Calculated properties

* ordered MgS0.5Se0.5 (P3m1), at 2 GPa: DFT (PBE) directionally averaged hole effective mass (harmonic mean) 0.650 mₑ
* vanadium monoselenide (Fm-3m), initial structure: rock salt: SCAN (remark: not the ground state) max. atomic spin moment ms 2.649 μ_B
* Ba2 Ni1 O6 V1 (P4/mmm): CHGNet 0.3.0 (machine-learned potential) minimum optical phonon frequency ω_min at the Γ point (imaginary modes negative) -264.6 cm-1
* Br2 Cl1 Cs1 Pb1 (P4/mmm): DFT (PBE) average electron effective mass 0.23 mₑ